DFT results

Ba2ScS4 (I4/mmm) / TM / enthalpy of formation -2.0 eV atom⁻¹
trigonal Ca$_{2}$ZnS$_{3}$ (P$\bar{3}$m1, no. 164) / WC / enthalpy of formation -1.8 eV atom⁻¹